DFT results

rhombohedral perovskite LaAlO3, complex formed by a calcium-for-lanthanum substitution and a nitrogen-for-oxygen substitution, lowest-energy configuration for each charge state by HSE06 (remark: rough, as the host's stress is far from linear; depends on the cell's size; its two charges lie on unlike sites or axes; not checked against measurements) -> pressure coefficient of the transition level's height above the valence band (+4/+3) -23 meV/GPa, pressure coefficient of the transition level's depth below the conduction band (+4/+3) 13 meV/GPa